Simulation summary

Compound, Case, Theory, Remark, "Forward reaction barrier, Ea,fwd [eV]", Reverse barrier from the adsorbed products [eV]
amorphous SiO2 with 4.1 OH per nm², "reaction O-H* + (O)2Hf(C5H5)(NMe2)* → (O)3Hf(C5H5)* + HNMe2 (later ligand exchange; following O-H* + HfCp(NMe2)3 → O-Hf(C5H5)(NMe2)2* + HNMe2 and then O-H* + O-Hf(C5H5)(NMe2)2* → (O)2Hf(C5H5)(NMe2)* + HNMe2; the grafted Hf is bonded to two O of the surface), 1.45 nm² cell", rev-vdW-DF2//r²SCAN+rVV10, r2SCAN+rVV10 missed its lab check on barriers; a lower path may exist; may be largely strain; one patch of a glass that a learned potential made, 2.46, 3.34